Simulation summary

wurtzite CdSe (P63mc) with an Al-for-Cd substitution level of 2.78%, 4.9×10²⁰ per cm³, periodically arranged neutral impurities, cell dimensions from r2SCAN+rVV10 for the undoped crystal, no spin-orbit interaction / TASK on r2SCAN geometries (remark: the same calculation in HSE06 missed its lab check) / c-axis optical effective mass of the undoped host at the same electron density in the rigid-band approximation 0.311 m0 / free-carrier optical mass for light polarized perpendicular to c (rigid-band host, equal electron concentration) 0.357 m0
Br-doped γ-InSe (space group R3m), 2% Br on the Se sublattice, 3.4×10²⁰ cm⁻³, bulk layered solid, neutral supercell doping, In-bonded site (3 neighbors) in the +z half of its layer, frozen undoped r2SCAN+rVV10 lattice, site point group 3m, scalar-relativistic (no SOC) / TASK on r2SCAN+rVV10 geometries (remark: the same calculation in HSE06 missed its lab check; another form is close in energy, and other methods may prefer it) / c-axis optical effective mass of the undoped host at the same electron density in the rigid-band approximation 0.358 m0 / free-carrier optical mass for light polarized perpendicular to c (rigid-band host, equal electron concentration) 0.364 m0
Zn2SnO4 (P4122) with Cl on 1.56% of the O sites (7.7×10²⁰ cm⁻³), periodic array of neutral dopants, site beside 3 Zn and 1 Sn, at the undoped r2SCAN lattice, no spin-orbit coupling / DFT (r2SCAN) (remark: the same calculation in HSE06 missed its lab check) / c-axis optical effective mass of the undoped host at the same electron density in the rigid-band approximation 0.403 m0 / free-carrier optical mass for light polarized perpendicular to c (rigid-band host, equal electron concentration) 0.397 m0
R3m InGaZnO$_{4}$ with Ta substituted for 6.25% of the Zn atoms (7.7×10²⁰ cm⁻³), crystal with separate Ga and Zn layers, neutral dopants in a periodic supercell, undoped r2SCAN lattice parameters, C$_{s}$ site symmetry, without SOC / DFT (r2SCAN) (remark: the same calculation in HSE06 missed its lab check) / c-axis optical effective mass of the undoped host at the same electron density in the rigid-band approximation 0.956 m0 / free-carrier optical mass for light polarized perpendicular to c (rigid-band host, equal electron concentration) 0.513 m0